non-crystalline HfO2 carrying 6.7 OH per nm² of surface, Cl atom (in Cl3Hf; bonded to Hf; one of 2 alike) of the adsorbed product of the step O-H* + HfCl4 → O-HfCl3* + HCl, surface coverage 0.84 nm⁻² / r2SCAN ΔSCF on r2SCAN+rVV10 geometries (remark: its lab check passed, but had no case like this; one small patch, and a learned potential made the glass; the product may have lower forms) / Cl 2p3/2 binding energy (referenced to the vacuum level of the adsorbate-free surface, calibrated to one measured line) 203.13 eV
GaInO4Zn [P2/m, No. 10], F in an interstitial position, no cation disorder, net spin moment 3 μB in charge state +2 and 2 μB in charge state +1, charge state +1 being a metastable configuration / r2SCAN (remark: the same atoms are lower as another defect; one charge would lose its carrier to a band; depends on the cell's size; from an extrapolated curve; such barriers missed their lab check, and real ones can be far lower) / classical barrier for hole capture at charge state +1 (configuration-coordinate diagram) 0.36 eV
baddeleyite (O2Zr), Al-on-Zr substitution, charge 0, spin 1/2, about C1 symmetry, nucleus: O with 1 Al at 2.11 Å and 2 Zr at 2.32 to 2.34 Å, with the most spin / HSE06 (remark: a lower, rearranged state exists) / smallest-magnitude principal value of the ¹⁷O hyperfine tensor 79.8 MHz / ¹⁷O principal hyperfine coupling constant (middle by magnitude) 80.9 MHz / largest-magnitude principal value of the ¹⁷O hyperfine tensor -308 MHz / core spin-polarisation contribution to A_iso(¹⁷O) 111 MHz
reaction Ru(acac)* → Ru(CH3C(O)CHC(CH2)O)* + H* on Ru(10-11), acac: acetylacetonate / r2SCAN+rVV10//rev-vdW-DF2 (remark: the same calculation in rev-vdW-DF2 missed its lab check; close to its periodic image, so may depend on the cell's size; the barrier may be too low, as DFT didn't follow the whole path) / activation energy (Ea) relative to the adsorbed reactant state 0.31 eV
clean RuAl(110), intact adsorbed TiF4, surface coverage 1.00 nm⁻² / r2SCAN on r2SCAN+rVV10 geometries / Φ (with adsorbate) 5.36 eV
MgO, N-on-O substitution, q = +1, S = 2/2, without phonon–carrier scattering, n_def = 1×10²⁰ cm⁻³ / PBEsol (partly with r2SCAN force constants) + T-matrix and Boltzmann transport (remark: the same calculation in r2SCAN missed its lab check on dopants that give free carriers; the defect's scattering is probably a little low; leaves out scattering by the defect's spin or reorientation; sensitive to a small gap between the defect's levels) / average phonon-defect scattering rate at 2 THz due to force-constant changes only 9.7 ns⁻¹ / average phonon-defect scattering rate at 3 THz due to force-constant changes only 160 ns⁻¹ / average phonon-defect scattering rate at 4 THz due to force-constant changes only 130 ns⁻¹ / average phonon-defect scattering rate at 6 THz due to force-constant changes only 87 ns⁻¹ / average phonon-defect scattering rate at 8 THz due to force-constant changes only 120 ns⁻¹ / average phonon-defect scattering rate at 12 THz due to force-constant changes only 140 ns⁻¹
Al(CH3)ClI adsorbed on Al-terminated γ-TiAl(110) / rev-vdW-DF2 (remark: this method missed its lab check; some starts fell apart, so it may be short-lived) / adsorption energy E_ads (negative = bound) -1.82 eV / formation energy referenced to solid Al and gas-phase CH4, HCl, HI and H2 -3.23 eV
gaseous IrHCl2 / ωB97M(2)//PBE0-D3(BJ) / broken-symmetry singlet–triplet energy difference, E(BS singlet) − E(triplet) 19.9 kJ/mol
NTi, Sn-on-Ti substitution / RPBE (remark: not checked against measurements) / relaxation volume 7.7 Å3 / slope of the defect formation energy versus biaxial strain in the (001) plane (tensile positive) -195 meV/% / strain derivative of the defect formation energy under uniaxial tension along [100] -79 meV/%
SiCl3I* dissociation to SiCl3* + I* over Si-terminated TiSi(210) (lattice constants b < c < a) / rev-vdW-DF2 (remark: this method missed its lab check) / activation energy (Ea) relative to the adsorbed reactant state 0.19 eV / ETS relative to the gas-phase reactant -0.66 eV
β-Si3N4 [P63/m], Li on Si's site / DD-RSH-CAM / lowest value of q among the stable charge states -3 e
amorphous SiOₓ with x = 1.75 (modelled as Si40O70), reaction Si-O + HF → Si-F + H-O of one molecule with one Si-O bond, at one 1.65 Å bond picked for a low transition state, with the attacked Si bonded to 3 O and 1 Si, and the leaving O to 2 Si at an angle of 135° to the bond / r2SCAN on r2SCAN+rVV10 geometries (remark: barely checked against measurements; the glass is a bond-switching model; probably about 0.2 eV too low, to judge by coupled cluster on molecules) / TS energy (relative to the isolated molecule and bare glass) 0.30 eV / activation energy Ea from the lowest-energy pre-reaction state at the bond 0.68 eV